Simulation summary

1. a-Si<sub>3</sub>N<sub>4</sub> with 4.3 NH<sub>2</sub>/nm² and 4.3 NH/nm², reaction N-H* + HfCp(NMe2)3 → N-Hf(C5H5)(NMe2)2* + HNMe2 (HfCp(NMe2)3 = (cyclopentadienyl)tris(dimethylamido)hafnium) at a full inhibitor layer of butanoic acid (bound by nPrCOOH + NH2* → C4H7O2* + NH3; 4.3 per nm²), lateral cell area: 1.16 nm²: HSE06-D3(BJ)//r²SCAN+rVV10 (remark: not checked against measurements; from a constrained structure, not a true saddle; its edge-sharing tetrahedra may be unusually reactive; one patch of a glass that a learned potential made; the slab has a lower form) apparent barrier (transition state vs. separated reactants) 4.96 eV, activation energy from the adsorbed state 5.82 eV, E<sub>TS</sub>(inhibited) − E<sub>TS</sub>(uninhibited), each at its best site 5.56 eV
2. α-cristobalite SiO2(101) with 4.9 single silanols per nm², reaction O-H* + Ru(EtCp)2 → O-Ru(EtCp)* + EtCpH (Ru(EtCp)2 = bis(ethylcyclopentadienyl)ruthenium) at a full inhibitor layer of (dimethylamino)trimethylsilane (bound by SiMe3(NMe2) + H* → SiC3H9* + C2H7N; 2.5 per nm²), 1.63 nm² cell: r²SCAN+rVV10 (remark: not checked against measurements; a higher saddle may lie on the way) apparent barrier (transition state vs. separated reactants) 3.02 eV, activation energy from the adsorbed state 3.65 eV
3. bare Ru(0001), reaction HBpin → C6H12BO2* + H* (by C-H scission; HBpin = pinacolborane), 1.01 nm² cell: optB88-vdW//r²SCAN+rVV10 (remark: r2SCAN+rVV10 missed its lab check on barriers; other bonds change too) apparent barrier (transition state vs. separated reactants) -0.79 eV, maximum activation energy from any minimum along the reaction path 0.67 eV
4. clean W(110) surface, reaction [C5H4N]* + Ru(tmm)(CO)3 → [C5H4N]Ru(tmm)(CO)2* + CO (Ru(tmm)(CO)3 = tricarbonyl(trimethylenemethane)ruthenium) at a full inhibitor layer of pyridine (bound by pyridine → C5H4N* + ½ H2; 4.7 per nm²), lateral cell area: 1.48 nm²: optB88-vdW//r²SCAN+rVV10 (remark: not checked against measurements; from a constrained structure, not a true saddle; other bonds change too) apparent barrier (transition state vs. separated reactants) 2.76 eV, activation energy from the adsorbed state 3.35 eV
5. amorphous Al<sub>2</sub>O<sub>3</sub> with 7.2 OH per 100 Å² of surface, reaction O-H* + MoOF4 → O-MoOF3* + HF at a full inhibitor layer of (dimethylamino)trimethylsilane (bound by SiMe3(NMe2) + H* → SiC3H9* + C2H7N; 2.7 per nm²), less one molecule per cell,, lateral cell area: 1.11 nm²: rev-vdW-DF2//r²SCAN+rVV10 (remark: not checked against measurements; one patch of a glass that a learned potential made; the slab has a lower form) apparent barrier (transition state vs. separated reactants) -0.56 eV, activation energy from the adsorbed state 0.66 eV, E<sub>TS</sub>(inhibited) − E<sub>TS</sub>(uninhibited), each at its best site 0.47 eV, reaction energy from the separated reactants to the adsorbed products -1.81 eV, overall reaction energy, separated reactants to separated products -0.85 eV